titanium tungsten carbide Ti5WC3 (P3m1, trigonal); MACE-MPA-0 (machine-learned potential); bulk modulus K 170 GPa
Nb3AlCN (P-3m1, trigonal); DFT-PBEsol; bulk modulus K 217 GPa
Cs2SrCdCl6 (Fm-3m); DFT-HSE06; bulk modulus K 27 GPa
intermetallic Mo3Ag (P2/m, monoclinic); DFT-PBEsol; bulk modulus K 212 GPa
B5P2As2Sb (R3m, rhombohedral); DFT-PBEsol; bulk modulus K 141 GPa
K2HfRuO6 (Fm-3m); SevenNet-0 (machine-learned potential); bulk modulus K 179 GPa
Ga2BP3 (Imm2, orthorhombic); DFT-PBEsol; bulk modulus K 104 GPa
magnesium zinc sulfide Mg4ZnS5 (I-4m2, tetragonal); SevenNet-0 (machine-learned potential); bulk modulus K 56 GPa
sodium mercury gallium telluride NaHg2GaTe4 (I-42m, tetragonal); MACE-MPA-0 (machine-learned potential); bulk modulus K 27 GPa
Mg2SnGeN4 (I-4, tetragonal); DFT-PBEsol; bulk modulus K 141 GPa
zirconium arsenide Zr3As4 (I-43d, cubic); DFT-PBEsol; bulk modulus K 127 GPa
intermetallic Ti4CuAl3 (P4/mmm, tetragonal); EAM (force field); bulk modulus K 78 GPa
indium aluminum gallium telluride In2AlGaTe4 (Cm, monoclinic); PET-OMat-S (machine-learned potential); bulk modulus K 13 GPa
niobium vanadium carbide NbV3C4 (Pm-3m, cubic); PET-OMAD-S (machine-learned potential); bulk modulus K 298 GPa
intermetallic AuRh3 (P-6m2, hexagonal); PET-OMat-S (machine-learned potential); bulk modulus K 197 GPa
IrIn2 (Fm-3m); optB88-vdW; bulk modulus K 105 GPa